Calculated properties

Within DFT (PBEsol), the (100) surface plane of Ag2Ga2SSe3 [C2, No. 5] (thickness t = 5.4 Å) is found to have a computed lowest direct band-gap energy E_dir of 1.306 eV.
The (110) surface plane of La8AuZn2 [C2/m, No. 12] (thickness t = 10.0 Å) was studied in r2SCAN meta-GGA, where its DOS within ~0.2 eV of E_F equals 1.252 states/eV per atom.
Cd substituting for Nb in A15 Nb3Ge [Pm-3n] (1 in 24) was studied in r2SCAN meta-GGA, where its energy of substitution equals 0.89 eV.
Within MGGAC, Si_{Sn} in Fe2TlSnO6 [R3, No. 146] (1 of 4 replaced) (remark: doubtful: the cells may differ in a second way, such as a distortion that only some of them made, so their differences needn't come from the stated change) is found to have a DOS within ~0.4 eV of E_F of 0.362 states/eV per atom, a spin polarization near the Fermi level of -29.79 % and a net spin magnetisation per cell of 1.656 μ_B.
NiSiSe [Pca2_1, No. 29] was studied in r2SCAN+rVV10 (remark: doubtful: the gap is so narrow that the bands may be inverted), where its hole eff. mass (directional harmonic avg.) equals 0.367 m0.
SrCa2ZnO4 [Cmcm] was studied in r2SCAN+rVV10, where its formation enthalpy equals -2.79 eV per atom.
Within DFT (PBEsol), the (100) surface plane of CdZnSSe [Pmn2_1, No. 31] (thickness t = 6.1 Å) is found to have an ionization potential of 5.96 eV.
Within r2SCAN meta-GGA, Sb_{Se}⁰ (site 1 of 2) in Y6Ge2SbSe3 [P-1, No. 2] (supercell size: 36 atoms) is found to have an average outward breathing displacement of the defect's nearest neighbours of 0.040 Å and a greatest distance moved by any host atom of 0.055 Å.